Calculated properties

ωB97X-D3(BJ) run on product complex of the gas-phase ligand exchange Rh(Me-amd)(CO)2 + SiH2Cl2 → RhCl(CO)2 + SiH2ClN(C(CH3)(NCH3))(CH3), singlet; Me-amd: N,N'-dimethylacetamidinate finished: Rh–N separation for the bond that undergoes scission in the reaction = 2.10 Å, Rh–N Mayer BO (bond cleaved in the reaction) = 0.37, Si–Cl separation for the bond that undergoes scission in the reaction = 3.90 Å, Si–Cl Mayer BO (bond cleaved in the reaction) = 0.00, r(Rh–Cl) for the bond made in the reaction = 2.34 Å, Mayer bond order (MBO) of the Rh–Cl bond created during the reaction = 0.78